Relaxed structures from a DFT study of S on P's site in GaP (F-43m)

They can include metastable forms and reference structures, such as a clean host or a free molecule. Learned potentials proposed many of the starting structures, and made any amorphous part.

A periodic cell (Ga128P127S, charge +1), relaxed in HSE06:
256
Lattice="-10.9302 10.9302 10.9302 10.9302 -10.9302 10.9302 10.9302 10.9302 -10.9302" pbc="T T T"
Ga 10.878 8.146 -8.146
P 12.31 6.831 -6.831
P 9.563 9.578 -6.831
P 6.829 12.298 -6.83
Ga 5.463 5.463 -5.463
Ga 10.923 5.461 -5.461
Ga 8.193 8.191 -5.461
P 6.831 4.099 -4.099
P 12.297 4.101 -4.101
P 4.099 6.832 -4.099
P 9.564 6.832 -4.098
P 6.833 9.565 -4.101
P 4.098 12.297 -4.099
Ga 5.465 2.733 -2.733
Ga 10.928 2.733 -2.733
Ga 16.393 2.735 -2.735
Ga 8.195 5.463 -2.731
Ga 13.661 5.465 -2.73
Ga 5.465 8.196 -2.733
Ga 10.927 8.195 -2.725
Ga 2.733 10.928 -2.734
Ga 8.197 10.929 -2.73
Ga 5.467 13.661 -2.735
Ga 2.739 16.391 -2.737
P 1.38 1.367 -1.367
P 6.833 1.368 -1.368
P 12.296 1.368 -1.368
P 17.76 1.366 -1.366
P 4.1 4.101 -1.368
P 9.564 4.099 -1.367
P 15.029 4.098 -1.366
P 1.366 6.834 -1.367
P 6.831 6.832 -1.367
P 12.296 6.83 -1.364
P 4.1 9.564 -1.368
P 9.563 9.564 -1.364
P 1.366 12.294 -1.367
P 6.831 12.297 -1.366
P 4.098 15.028 -1.366
Ga 5.482 -0.001 0.001
Ga 10.931 0.001 -0.001
Ga 16.387 0.002 -0.002
Ga 8.2 2.733 0.001
Ga 13.66 2.733 -0.001
Ga 2.731 2.75 0.001
Ga 5.465 5.468 0.001
Ga 10.929 5.464 0.002
Ga 2.733 8.2 -0.001
Ga 8.196 8.197 0.002
Ga -0.001 10.928 -0.001
Ga 5.465 10.929 -0.001
Ga 2.734 13.655 -0.003
Ga 0.001 16.378 0.001
S 1.367 -1.367 1.366
P 6.839 -1.366 1.366
P 12.296 -1.366 1.366
P 17.753 -1.366 1.366
P -1.367 1.367 1.38
P 4.099 1.367 1.352
P 9.566 1.367 1.366
P 15.026 1.367 1.366
P 1.366 4.107 1.366
P 6.829 4.097 1.365
P 12.296 4.099 1.366
P -1.368 6.834 1.366
P 4.099 6.834 1.366
P 9.562 6.83 1.366
P 1.366 9.564 1.366
P 6.831 9.564 1.366
P -1.368 12.294 1.366
P 4.099 12.294 1.366
P 1.366 15.021 1.366
Ga 5.482 -2.732 2.731
Ga 10.931 -2.733 2.733
Ga 16.387 -2.735 2.735
Ga 8.205 0.002 2.735
Ga 13.66 0.001 2.733
Ga 19.11 -0.001 2.731
Ga 5.469 2.737 2.74
Ga 10.932 2.733 2.733
Ga 16.392 2.733 2.731
Ga 0.001 2.75 2.731
Ga 2.734 5.473 2.735
Ga 8.197 5.464 2.734
Ga 13.663 5.464 2.731
Ga -0.001 8.2 2.733
Ga 5.465 8.2 2.733
Ga 10.929 8.197 2.731
Ga -2.734 10.928 2.733
Ga 2.733 10.929 2.733
Ga 8.196 10.931 2.731
Ga -0.003 13.655 2.735
Ga 5.465 13.66 2.731
Ga -2.737 16.391 2.739
Ga 2.731 16.378 2.731
Ga 2.783 0.052 2.784
P 6.833 -4.1 4.1
P 12.296 -4.1 4.1
P 17.76 -4.098 4.098
P 4.099 -1.38 4.099
P 9.566 -1.367 4.1
P 15.026 -1.366 4.1
P 1.352 1.367 4.099
P 6.832 1.366 4.098
P 12.296 1.368 4.1
P -1.368 4.101 4.1
P 4.098 4.1 4.098
P 9.563 4.098 4.099
P 15.028 4.099 4.099
P -4.1 6.832 4.099
P 1.366 6.834 4.099
P 6.83 6.831 4.098
P 12.296 6.831 4.097
P -1.368 9.564 4.1
P 4.1 9.564 4.1
P 9.563 9.564 4.097
P -4.099 12.297 4.099
P 1.366 12.294 4.1
P 6.831 12.296 4.099
P -1.366 15.028 4.098
P 4.1 15.027 4.1
Ga 5.465 -5.465 5.465
Ga 10.928 -5.466 5.466
Ga 2.731 -2.731 5.482
Ga 8.2 -2.731 5.466
Ga 13.66 -2.733 5.466
Ga 0 -0.001 5.482
Ga 5.469 0.007 5.469
Ga 10.931 0.001 5.466
Ga 16.392 -0.001 5.465
Ga -2.734 2.733 5.465
Ga 2.739 2.737 5.469
Ga 8.199 2.734 5.467
Ga 13.664 2.733 5.465
Ga -5.464 5.463 5.463
Ga 0.001 5.468 5.465
Ga 5.467 5.467 5.467
Ga 10.931 5.465 5.462
Ga -2.734 8.196 5.466
Ga 2.733 8.2 5.466
Ga 8.197 8.199 5.462
Ga -0.001 10.928 5.466
Ga 5.465 10.932 5.466
Ga -2.735 13.661 5.467
Ga 2.731 13.66 5.465
P 6.831 -6.831 6.831
P 12.297 -6.834 6.833
P 4.1 -4.1 6.833
P 9.564 -4.099 6.832
P 1.366 -1.366 6.84
P 6.829 -1.367 6.829
P 12.296 -1.366 6.831
P -1.368 1.368 6.833
P 4.098 1.366 6.833
P 9.563 1.366 6.831
P -4.099 4.099 6.831
P 1.365 4.097 6.829
P 6.831 4.099 6.831
P 12.295 4.101 6.833
P -1.367 6.832 6.832
P 4.098 6.831 6.831
P 9.562 6.83 6.829
P -4.101 9.565 6.833
P 1.366 9.564 6.831
P 6.833 9.563 6.833
P -6.83 12.298 6.829
P -1.367 12.297 6.831
P 4.098 12.296 6.832
Ga 10.923 -8.194 8.194
Ga 8.195 -5.463 8.196
Ga 13.661 -5.462 8.197
Ga 5.465 -2.731 8.2
Ga 10.929 -2.731 8.197
Ga 2.734 0.002 8.206
Ga 8.197 0.001 8.197
Ga 0.001 2.733 8.201
Ga 5.466 2.735 8.2
Ga 10.931 2.73 8.197
Ga -2.731 5.463 8.196
Ga 2.734 5.465 8.197
Ga 8.197 5.465 8.197
Ga -5.461 8.19 8.193
Ga 0.001 8.197 8.197
Ga 5.462 8.199 8.197
Ga 10.931 8.199 8.18
Ga -2.73 10.929 8.197
Ga 2.73 10.931 8.197
Ga 8.193 10.937 8.194
P 9.564 -6.83 9.564
P 6.831 -4.099 9.564
P 4.099 -1.367 9.566
P 9.562 -1.366 9.562
P 1.365 1.367 9.566
P 6.83 1.366 9.564
P -1.367 4.099 9.564
P 4.098 4.098 9.564
P 9.562 4.097 9.562
P -4.098 6.832 9.564
P 1.366 6.83 9.562
P 6.829 6.83 9.562
P 12.282 6.831 9.563
P -6.831 9.578 9.563
P -1.365 9.564 9.563
P 4.096 9.564 9.563
P 9.563 9.55 9.564
Ga 10.879 -10.879 10.879
Ga 8.193 -8.194 10.923
Ga 5.465 -5.466 10.929
Ga 10.927 -5.457 10.928
Ga 2.733 -2.733 10.932
Ga 8.197 -2.731 10.929
Ga -0.001 0 10.932
Ga 5.465 0.001 10.932
Ga -2.733 2.733 10.929
Ga 2.733 2.733 10.932
Ga 8.197 2.73 10.932
Ga -5.462 5.461 10.923
Ga 0.001 5.464 10.929
Ga 5.462 5.465 10.931
Ga -8.146 8.146 10.878
Ga -2.725 8.196 10.928
Ga 2.73 8.197 10.929
Ga 8.18 8.199 10.931
P 6.833 -6.833 12.298
P 4.1 -4.1 12.296
P 1.366 -1.367 12.296
P 6.831 -1.366 12.296
P -1.368 1.368 12.296
P 4.1 1.368 12.297
P -4.101 4.101 12.297
P 1.366 4.099 12.296
P 6.833 4.101 12.295
P -6.831 6.831 12.31
P -1.365 6.831 12.297
P 4.096 6.831 12.296
P 9.563 6.831 12.282
Ga 8.197 -5.462 13.661
Ga 5.465 -2.733 13.661
Ga 2.733 0 13.661
Ga -0.001 2.733 13.661
Ga 5.465 2.733 13.664
Ga -2.73 5.465 13.661
Ga 2.73 5.464 13.664
P 4.099 -1.366 15.027
P 1.366 1.367 15.027
P -1.367 4.098 15.029
P 4.099 4.099 15.029
Ga 2.734 -2.735 16.388
Ga -0.003 0.002 16.387
Ga 5.465 -0.001 16.392
Ga -2.735 2.734 16.393
Ga 2.731 2.733 16.392
P 4.098 -4.098 17.76
P 1.366 -1.366 17.753
P -1.366 1.366 17.76
Ga 2.731 -0.001 19.11

A periodic cell (Ga128P127S, charge +1), relaxed in DD-r2SCAN (10.7% exact exchange):
256
Lattice="-10.8878 10.8878 10.8878 10.8878 -10.8878 10.8878 10.8878 10.8878 -10.8878" pbc="T T T"
Ga 10.836 8.114 -8.114
P 12.262 6.805 -6.804
P 9.526 9.541 -6.804
P 6.802 12.25 -6.803
Ga 5.441 5.442 -5.442
Ga 10.88 5.44 -5.44
Ga 8.161 8.159 -5.44
P 6.804 4.083 -4.083
P 12.249 4.085 -4.085
P 4.083 6.805 -4.083
P 9.527 6.806 -4.081
P 6.806 9.528 -4.085
P 4.082 12.249 -4.082
Ga 5.444 2.722 -2.722
Ga 10.886 2.723 -2.722
Ga 16.329 2.724 -2.724
Ga 2.72 5.447 -2.722
Ga 8.164 5.442 -2.72
Ga 13.608 5.444 -2.719
Ga 5.444 8.165 -2.722
Ga 10.885 8.164 -2.714
Ga 2.722 10.886 -2.722
Ga 8.165 10.887 -2.719
Ga 5.445 13.608 -2.724
Ga 2.728 16.328 -2.726
P 1.374 1.361 -1.361
P 6.807 1.363 -1.362
P 12.248 1.363 -1.362
P 17.691 1.36 -1.36
P 4.084 4.085 -1.362
P 9.527 4.083 -1.361
P 14.97 4.083 -1.361
P 1.361 6.807 -1.362
P 6.805 6.805 -1.361
P 12.249 6.804 -1.359
P 4.084 9.527 -1.362
P 9.525 9.527 -1.359
P 1.36 12.247 -1.362
P 6.804 12.249 -1.361
P 4.082 14.969 -1.36
Ga 5.461 -0.001 0.001
Ga 10.889 0.001 0
Ga 16.323 0.002 -0.002
Ga 2.72 2.739 0.001
Ga 8.168 2.722 0.002
Ga 13.607 2.723 0
Ga 5.444 5.447 0.002
Ga 10.887 5.443 0.002
Ga 2.722 8.168 0
Ga 8.165 8.165 0.002
Ga -0.001 10.886 0
Ga 5.444 10.886 0
Ga 2.724 13.602 -0.002
Ga 0.001 16.315 0.001
P 4.083 1.361 1.347
S 1.361 -1.361 1.361
P 6.813 -1.361 1.361
P 12.248 -1.361 1.361
P 17.684 -1.361 1.361
P -1.362 1.361 1.375
P 9.529 1.362 1.361
P 14.968 1.362 1.361
P 1.36 4.091 1.361
P 6.802 4.081 1.36
P 12.248 4.083 1.361
P -1.362 6.807 1.361
P 4.083 6.807 1.361
P 9.525 6.804 1.361
P 1.36 9.527 1.361
P 6.804 9.527 1.361
P -1.362 12.247 1.361
P 4.083 12.247 1.361
P 1.36 14.963 1.361
Ga 5.461 -2.721 2.721
Ga 10.889 -2.722 2.723
Ga 16.323 -2.724 2.724
Ga 8.173 0.002 2.724
Ga 13.607 0.001 2.723
Ga 19.036 -0.001 2.721
Ga 0.001 2.739 2.721
Ga 5.447 2.726 2.729
Ga 10.889 2.723 2.723
Ga 16.328 2.722 2.721
Ga -2.723 5.447 2.721
Ga 8.165 5.444 2.723
Ga 13.61 5.443 2.72
Ga 2.724 5.452 2.724
Ga -0.001 8.168 2.723
Ga 5.444 8.168 2.723
Ga 10.887 8.166 2.72
Ga -2.723 10.886 2.723
Ga 2.722 10.886 2.723
Ga 8.165 10.889 2.72
Ga -0.003 13.602 2.724
Ga 5.444 13.607 2.721
Ga -2.727 16.328 2.729
Ga 2.72 16.315 2.721
Ga 2.773 0.052 2.774
P 6.807 -4.084 4.085
P 12.248 -4.084 4.085
P 17.691 -4.082 4.083
P 4.083 -1.375 4.084
P 9.529 -1.361 4.084
P 14.968 -1.361 4.084
P 1.347 1.361 4.084
P 6.806 1.36 4.083
P 12.248 1.363 4.085
P -1.363 4.085 4.085
P 4.082 4.084 4.083
P 9.526 4.083 4.083
P 14.97 4.083 4.083
P -4.084 6.805 4.083
P 1.36 6.807 4.084
P 6.804 6.805 4.083
P 12.248 6.804 4.081
P -1.363 9.527 4.085
P 4.084 9.527 4.085
P 9.525 9.527 4.081
P -4.083 12.249 4.083
P 1.361 12.247 4.084
P 6.805 12.249 4.083
P -1.361 14.97 4.083
P 4.084 14.969 4.085
Ga 5.444 -5.444 5.445
Ga 10.886 -5.444 5.445
Ga 8.168 -2.721 5.445
Ga 13.607 -2.723 5.445
Ga 5.447 0.007 5.448
Ga 10.889 0.001 5.445
Ga 16.328 -0.001 5.445
Ga -2.723 2.722 5.445
Ga 2.728 2.726 5.448
Ga 8.168 2.724 5.446
Ga 13.611 2.723 5.445
Ga -5.443 5.442 5.442
Ga 0.001 5.447 5.445
Ga 5.445 5.446 5.446
Ga 10.889 5.444 5.441
Ga -2.723 8.165 5.445
Ga 2.722 8.168 5.445
Ga 8.165 8.167 5.441
Ga -0.001 10.886 5.445
Ga 5.444 10.889 5.445
Ga -2.724 13.608 5.446
Ga 2.72 13.607 5.445
Ga 2.72 -2.721 5.462
Ga 0.001 -0.001 5.461
P 6.804 -6.805 6.805
P 12.249 -6.807 6.807
P 4.084 -4.084 6.807
P 9.527 -4.083 6.806
P 1.36 -1.361 6.813
P 6.802 -1.362 6.803
P 12.248 -1.361 6.805
P -1.363 1.363 6.807
P 4.082 1.36 6.806
P 9.526 1.361 6.805
P -4.083 4.083 6.805
P 1.359 4.081 6.803
P 6.805 4.083 6.805
P 12.247 4.085 6.807
P -1.362 6.805 6.806
P 4.082 6.805 6.805
P 9.525 6.804 6.803
P -4.085 9.528 6.807
P 1.36 9.527 6.805
P 6.806 9.526 6.807
P -1.361 12.249 6.805
P 4.083 12.249 6.806
P -6.804 12.25 6.803
Ga 10.888 8.167 8.149
Ga 10.881 -8.162 8.162
Ga 8.164 -5.442 8.164
Ga 5.444 -2.721 8.169
Ga 10.887 -2.72 8.165
Ga 2.724 0.002 8.174
Ga 8.165 0.001 8.166
Ga 0.001 2.722 8.169
Ga 5.445 2.724 8.168
Ga 10.889 2.719 8.166
Ga -2.72 5.442 8.164
Ga 2.723 5.444 8.166
Ga 8.165 5.444 8.166
Ga -5.44 8.159 8.162
Ga 0.001 8.165 8.165
Ga 5.441 8.167 8.166
Ga -2.72 10.887 8.166
Ga 2.72 10.889 8.165
Ga 8.161 10.895 8.162
P 9.527 -6.803 9.528
P 6.805 -4.083 9.527
P 4.083 -1.361 9.529
P 9.525 -1.361 9.526
P 1.36 1.362 9.529
P 6.804 1.361 9.527
P -1.362 4.083 9.527
P 4.082 4.083 9.527
P 9.525 4.081 9.526
P -4.082 6.806 9.528
P 1.361 6.804 9.526
P 6.802 6.804 9.526
P 12.234 6.805 9.527
P -6.805 9.541 9.527
P -1.359 9.527 9.526
P 4.08 9.527 9.526
P 9.526 9.513 9.527
Ga 10.836 -10.836 10.837
Ga -8.115 8.114 10.836
Ga 8.161 -8.162 10.881
Ga 5.444 -5.444 10.887
Ga 10.885 -5.436 10.886
Ga 2.722 -2.722 10.89
Ga 8.165 -2.72 10.887
Ga -0.001 0.001 10.89
Ga 5.444 0.001 10.89
Ga -2.723 2.723 10.887
Ga 2.722 2.723 10.89
Ga 8.165 2.719 10.889
Ga -5.44 5.44 10.881
Ga 0.001 5.443 10.887
Ga 5.441 5.444 10.889
Ga -2.715 8.164 10.886
Ga 2.72 8.165 10.888
Ga 8.148 8.167 10.889
P 4.084 -4.084 12.249
P 1.36 -1.361 12.249
P 6.804 -1.361 12.249
P -1.363 1.363 12.249
P 4.084 1.363 12.249
P 1.36 4.083 12.249
P 6.806 4.085 12.248
P -1.359 6.804 12.249
P 4.08 6.804 12.249
P 9.526 6.805 12.235
P 6.806 -6.807 12.25
P -4.085 4.085 12.25
P -6.805 6.805 12.263
Ga 5.444 -2.723 13.608
Ga 2.722 0.001 13.608
Ga -0.001 2.723 13.608
Ga 5.444 2.723 13.611
Ga -2.72 5.444 13.609
Ga 2.72 5.443 13.611
P 4.083 -1.361 14.969
P 1.361 1.362 14.969
P -1.361 4.083 14.971
P 4.083 4.083 14.971
Ga 2.724 -2.724 16.324
Ga -0.003 0.002 16.324
Ga 5.444 -0.001 16.329
Ga -2.724 2.724 16.33
Ga 2.72 2.722 16.329
P 4.082 -4.082 17.692
P 1.36 -1.361 17.685
P -1.361 1.36 17.692
Ga 2.72 -0.001 19.037

A periodic cell (Ga128P127S, charge +1), relaxed in r2SCAN:
256
Lattice="-10.9039 10.9039 10.9039 10.9039 -10.9039 10.9039 10.9039 10.9039 -10.9039" pbc="T T T"
Ga 10.851 8.126 -8.125
P 12.28 6.814 -6.814
P 9.54 9.555 -6.814
P 6.812 12.268 -6.813
Ga 10.896 5.448 -5.448
Ga 5.449 5.45 -5.45
Ga 8.173 8.171 -5.448
P 6.814 4.089 -4.089
P 12.267 4.091 -4.091
P 4.088 6.815 -4.089
P 9.541 6.816 -4.087
P 6.816 9.542 -4.091
P 4.088 12.267 -4.088
Ga 5.452 2.726 -2.726
Ga 10.902 2.727 -2.726
Ga 16.353 2.728 -2.728
Ga 2.724 5.455 -2.726
Ga 8.175 5.45 -2.723
Ga 13.628 5.452 -2.723
Ga 5.452 8.177 -2.726
Ga 10.901 8.176 -2.718
Ga 2.726 10.902 -2.727
Ga 8.177 10.903 -2.723
Ga 5.453 13.628 -2.728
Ga 2.732 16.352 -2.73
P 1.376 1.364 -1.364
P 6.817 1.365 -1.364
P 12.266 1.365 -1.364
P 17.717 1.363 -1.362
P 4.09 4.091 -1.364
P 9.541 4.089 -1.363
P 14.992 4.089 -1.363
P 1.363 6.817 -1.364
P 6.815 6.815 -1.363
P 12.266 6.814 -1.36
P 4.09 9.541 -1.364
P 9.539 9.541 -1.36
P 1.362 12.265 -1.364
P 6.814 12.267 -1.363
P 4.088 14.991 -1.362
Ga 5.469 -0.001 0.001
Ga 10.905 0.001 0
Ga 16.347 0.002 -0.002
Ga 2.724 2.743 0.001
Ga 8.18 2.726 0.002
Ga 13.627 2.727 0
Ga 5.452 5.455 0.002
Ga 10.903 5.451 0.002
Ga 2.726 8.18 0
Ga 8.177 8.177 0.002
Ga -0.001 10.902 0
Ga 5.452 10.902 0
Ga 2.728 13.622 -0.002
Ga 0.001 16.338 0.001
P 4.089 1.364 1.349
S 1.362 -1.363 1.363
P 6.823 -1.363 1.363
P 12.266 -1.363 1.363
P 17.71 -1.363 1.363
P -1.364 1.364 1.377
P 9.543 1.364 1.363
P 14.99 1.364 1.363
P 1.362 4.097 1.363
P 6.812 4.087 1.362
P 12.266 4.089 1.363
P -1.364 6.817 1.363
P 4.089 6.817 1.363
P 9.539 6.814 1.363
P 1.362 9.541 1.363
P 6.814 9.541 1.363
P -1.364 12.265 1.363
P 4.089 12.265 1.363
P 1.362 14.984 1.363
Ga 5.469 -2.725 2.725
Ga 10.905 -2.726 2.727
Ga 16.347 -2.728 2.728
Ga 8.185 0.002 2.728
Ga 13.628 0.001 2.727
Ga 19.064 -0.001 2.725
Ga 0.001 2.743 2.725
Ga 5.455 2.73 2.733
Ga 10.905 2.727 2.727
Ga 16.352 2.726 2.725
Ga -2.727 5.455 2.725
Ga 2.728 5.46 2.728
Ga 8.177 5.452 2.728
Ga 13.63 5.451 2.724
Ga -0.001 8.18 2.727
Ga 5.452 8.18 2.727
Ga 10.903 8.177 2.724
Ga -2.727 10.902 2.727
Ga 2.726 10.902 2.727
Ga 8.177 10.905 2.724
Ga -0.003 13.622 2.728
Ga 5.452 13.627 2.725
Ga 2.724 16.338 2.725
Ga -2.731 16.352 2.733
Ga 2.778 0.052 2.778
P 6.817 -4.09 4.091
P 12.266 -4.09 4.091
P 17.717 -4.088 4.089
P 4.089 -1.377 4.09
P 9.543 -1.363 4.09
P 14.99 -1.363 4.09
P 1.348 1.364 4.09
P 6.816 1.363 4.089
P 12.267 1.365 4.091
P -1.365 4.091 4.091
P 4.088 4.091 4.089
P 9.54 4.089 4.089
P 14.992 4.089 4.089
P -4.09 6.815 4.089
P 1.362 6.817 4.09
P 6.814 6.815 4.089
P 12.266 6.814 4.087
P -1.365 9.541 4.091
P 4.09 9.541 4.091
P 9.539 9.541 4.087
P -4.089 12.267 4.089
P 1.363 12.265 4.09
P 6.815 12.267 4.089
P -1.363 14.991 4.089
P 4.09 14.991 4.091
Ga -5.451 5.45 5.45
Ga 10.905 5.452 5.449
Ga 8.177 8.179 5.449
Ga 5.452 -5.452 5.452
Ga 10.902 -5.452 5.453
Ga 2.724 -2.725 5.47
Ga 8.18 -2.725 5.453
Ga 13.627 -2.727 5.453
Ga 0.001 -0.001 5.47
Ga 5.455 0.007 5.456
Ga 10.905 0.001 5.453
Ga 16.352 -0.001 5.453
Ga -2.727 2.726 5.452
Ga 2.732 2.73 5.456
Ga 8.18 2.728 5.454
Ga 13.631 2.727 5.453
Ga 0.001 5.455 5.453
Ga 5.453 5.454 5.454
Ga -2.727 8.177 5.453
Ga 2.726 8.18 5.453
Ga -0.001 10.902 5.453
Ga 5.452 10.905 5.453
Ga -2.728 13.628 5.454
Ga 2.724 13.627 5.453
P 6.814 -6.815 6.815
P 12.267 -6.817 6.817
P 4.09 -4.09 6.817
P 9.541 -4.089 6.816
P 1.362 -1.363 6.824
P 6.812 -1.364 6.813
P 12.266 -1.363 6.815
P -1.365 1.365 6.817
P 4.088 1.363 6.817
P 9.54 1.363 6.815
P -4.089 4.089 6.815
P 1.361 4.087 6.813
P 6.815 4.089 6.815
P 12.265 4.091 6.817
P -1.364 6.815 6.816
P 4.088 6.815 6.815
P 9.539 6.813 6.813
P -4.091 9.542 6.817
P 1.362 9.541 6.815
P 6.816 9.54 6.817
P -6.814 12.268 6.813
P -1.363 12.267 6.815
P 4.088 12.267 6.816
Ga 10.896 -8.174 8.174
Ga 8.175 -5.45 8.176
Ga 5.452 -2.725 8.181
Ga 10.903 -2.724 8.177
Ga 2.728 0.002 8.186
Ga 8.177 0.001 8.178
Ga 0.001 2.726 8.181
Ga 5.453 2.728 8.18
Ga 10.905 2.723 8.178
Ga -2.724 5.45 8.176
Ga 2.727 5.452 8.178
Ga 8.177 5.452 8.178
Ga -5.448 8.171 8.174
Ga 0.001 8.177 8.177
Ga 5.449 8.179 8.178
Ga 10.904 8.179 8.161
Ga -2.724 10.903 8.178
Ga 2.724 10.905 8.177
Ga 8.173 10.911 8.174
P 9.541 -6.813 9.542
P 6.815 -4.089 9.541
P 4.089 -1.363 9.543
P 9.539 -1.363 9.54
P 1.362 1.364 9.543
P 6.814 1.363 9.541
P -1.364 4.089 9.541
P 4.088 4.089 9.541
P 9.539 4.087 9.54
P -4.088 6.815 9.542
P 1.363 6.814 9.54
P 6.812 6.813 9.54
P 12.252 6.814 9.54
P -1.361 9.541 9.54
P 4.086 9.541 9.54
P 9.54 9.527 9.54
P -6.815 9.555 9.54
Ga 10.851 -10.852 10.852
Ga 8.173 -8.174 10.897
Ga 5.452 -5.452 10.903
Ga 10.901 -5.444 10.902
Ga 2.726 -2.726 10.906
Ga 8.177 -2.724 10.903
Ga -0.001 0.001 10.906
Ga 5.452 0.001 10.906
Ga -2.727 2.726 10.903
Ga 2.726 2.727 10.906
Ga 8.177 2.723 10.905
Ga -5.448 5.448 10.897
Ga 0.001 5.451 10.903
Ga 5.449 5.452 10.905
Ga -8.126 8.126 10.852
Ga -2.719 8.176 10.902
Ga 2.724 8.177 10.904
Ga 8.16 8.179 10.905
P 6.816 -6.817 12.268
P 4.09 -4.09 12.267
P 1.362 -1.363 12.267
P 6.814 -1.363 12.267
P -1.365 1.365 12.267
P 4.09 1.364 12.267
P -4.091 4.091 12.268
P 1.362 4.089 12.267
P 6.816 4.091 12.266
P -6.815 6.814 12.281
P -1.361 6.814 12.267
P 4.086 6.814 12.267
P 9.54 6.814 12.253
Ga 5.452 -2.727 13.628
Ga 2.726 0.001 13.628
Ga -0.001 2.727 13.628
Ga 5.452 2.726 13.631
Ga -2.724 5.452 13.629
Ga 2.724 5.451 13.631
P 4.089 -1.363 14.991
P 1.363 1.364 14.991
P -1.363 4.089 14.993
P 4.088 4.089 14.993
Ga 2.728 -2.728 16.348
Ga -0.003 0.002 16.348
Ga 5.452 -0.001 16.353
Ga -2.728 2.728 16.354
Ga 2.724 2.726 16.353
P 4.088 -4.088 17.717
P 1.362 -1.363 17.711
P -1.363 1.363 17.717
Ga 2.724 -0.001 19.065
